When orthorhombic Zn2AgMg (No. 65) is calculated with HSE06 hybrid DFT (remark: doubtful: it includes the strain energy of another functional's geometry), the energy of formation is 0.0 eV/atom.
When rhombohedral Cd4ZnS2Se3 (No. 160) is calculated with PET-MAD-S 1.6 (machine-learned potential), the energy of formation is -0.8 eV/atom.
When orthorhombic Al3Ga2As3Sb2 (No. 44) is calculated with MACE-MPA-0+D3(BJ) (machine-learned potential), the energy of formation is -0.2 eV/atom.
When K2RbSc3S6 (Cm) is calculated with PET-MAD-S 1.6+D3(BJ) (machine-learned potential), the energy of formation is -2.1 eV/atom.